Simulation summary

The band of the antisymmetric deformation of CH3 bonded to N (12 modes per cell) at the reacting site after the step N-H* + Hf(NMe2)4 → N-Hf(NMe2)3* + HNMe2 on β-Si3N4(0001) functionalized with NH2 at 6.0/nm² and NH at 6.0/nm² (1.5 nm² cell) was studied in PBEsol (remark: not checked against measurements; the product may have lower forms), where its IR intensity per cell with the field normal to the surface equals 45 km/mol. The band of the skeletal bend at Mo bonded to Cl and three O (the higher in wavenumber of 2 such; one mode per cell) at the reacting site after the step O-H* + MoO2Cl2 → O-MoO2Cl* + HCl on dimerized Ge(100)-(2×1) slab with one Ge–OH and one Ge–H bond per dimer (all Ge–OH on the same side of the row) (1.3 nm² cell) was studied in r2SCAN+rVV10 (remark: not checked against measurements; this method's intensities are noisy on Si and Ge, and weak ones by twofold or more; the product may have lower forms), where its IR intensity per cell with the field normal to the surface equals 2.9 km/mol. Within r2SCAN+rVV10, the band of the Hf-N stretch of N bonded to two C and Hf (mixed with the rock of CH3 bonded to N; the 2nd highest in wavenumber of 3 such; one mode per cell) at the reacting site after the step O-H* + Hf(NEtMe)4 → O-Hf(NEtMe)3* + HNEtMe on α-cristobalite SiO2(101) with 4.9 single silanols per nm² (1.6 nm² cell) (remark: not checked against measurements; the product may have lower forms) is found to have an IR intensity per cell with the field normal to the surface of 2.0 km/mol. Within PBEsol, the band of the antisymmetric C-H stretch of CH3 bonded to N (the higher in wavenumber of 2 such; 3 modes per cell) at the reacting site after the step Si-H* + HfCp(NMe2)3 → Si-Hf(C5H5)(NMe2)2* + HNMe2 on Si(100)-(2×1), with one H on each dimer atom (1.2 nm² cell) (remark: not checked against measurements; the product may have lower forms; rough, from few k-points) is found to have an integrated IR absorption intensity per cell, summed over both in-plane polarisations of 60 km/mol. The band of the Al-O stretch of O bonded to Al and Mo (mixed with the Mo-O stretch of O bonded to Al and Mo; motion of the slab's own bonds; one mode per cell) at the reacting site after the step MoO2Cl2 → MoO2Cl* + Cl* on bare AlN(10-10) (0.9 nm² cell) was studied in PBEsol (remark: not checked against measurements; the product may have lower forms), where its IR intensity per cell with the field normal to the surface equals 12 km/mol. Within PBEsol, the band of the Hf-O stretch of OH bonded to Hf and In (mixed with the In-O stretch of OH bonded to Hf and In; skeletal bend at In bonded to six O; one mode per cell) at the reacting site after the step O-H* + HfCl4 → O-HfCl3* + HCl on In2O3(111) (bixbyite, hydroxylated, 3.4 bridging OH/nm²) (1.8 nm² cell) (remark: not checked against measurements; the product may have lower forms) is found to have an IR intensity per cell with the field normal to the surface of 1.0 km/mol. Within r2SCAN+rVV10, the band of the skeletal bend at Hf bonded to three Cl and two O (mixed with the antisymmetric Hf-O stretch of O bonded to three Hf; skeletal bend at Hf bonded to Cl and six O; the higher in wavenumber of 2 such; one mode per cell) at the reacting site after the step HfCl4 → HfCl3* + Cl* on bare m-HfO2(-111) (1.3 nm² cell) (remark: not checked against measurements; the product may have lower forms; less sure, as it couples to atoms that were held) is found to have an IR intensity per cell with the field normal to the surface of 32 km/mol. The band of the rock of CH3 bonded to Si (mixed with the antisymmetric Si-C stretch of CH3 bonded to Si; the 2nd highest in wavenumber of 3 such; 2 modes per cell) at the reacting site after the step O-H* + SiMe3(NMe2) → O-SiMe3* + HNMe2 on OH-terminated 4H-SiC(0001) (one OH per surface Si atom) (1.0 nm² cell) was studied in r2SCAN+rVV10 (remark: not checked against measurements; an idealized termination; the product may have lower forms), where its IR intensity per cell with the field normal to the surface equals 1.8 km/mol. Within rev-vdW-DF2, the band of the torsion of CH3 bonded to three Ru (one mode per cell) at the reacting site before the step Me* + H* → CH4 (earlier: CH4 dissociates at a bond to H) on bare ruthenium (0001) substrate (1.0 nm² cell) (remark: not checked against measurements) is found to have an IR intensity per cell with the field normal to the surface of 0.6 km/mol. The band of the bend of OH bonded to three La (mixed with the bend of OH bonded to two La; the 5th highest in wavenumber of 6 such; 6 modes per cell) on hydroxylated hexagonal La2O3(0001), with 10.0 OH per nm² (1.2 nm² cell) was studied in r2SCAN+rVV10 (remark: not checked against measurements; one of several forms of this termination), where its IR intensity per cell with the field normal to the surface equals 20 km/mol. Within PBEsol, the band of the rock of CH3 bonded to N (the 3rd highest in wavenumber of 3 such; 2 modes per cell) at the reacting site after the step O-H* + SiMe2(NMe2)2 → O-SiMe2(NMe2)* + HNMe2 on hydroxylated α-Al2O3(0001), with 15.3 bridging OH per nm² (1.4 nm² cell) (remark: not checked against measurements; the product may have lower forms) is found to have an IR intensity per cell with the field normal to the surface of 0.0 km/mol.